Calculations on Ba2TiGe2O8 in P4bm with r2SCAN yield an average electron effective mass of 4.00 m0.

With r²SCAN+rVV10, we obtain for HfSnF6 in P2/c an elastic modulus c44 of 19.2 GPa, an elastic modulus c55 of 36.1 GPa, an elastic modulus c66 of 30.7 GPa, an elastic modulus c15 of -2.6 GPa, an elastic modulus c25 of -0.2 GPa and an elastic modulus c35 of -14.2 GPa.